orthorhombic La1 Mn2 N1 Si1 (space group Cmcm); PBEsol+DMFT (remark: not the ground state); maximum long-time d-shell magnetic moment in the paramagnetic phase 1.552 μ_B; highest instantaneous on-site magnetic moment of the d electrons 2.489 μ_B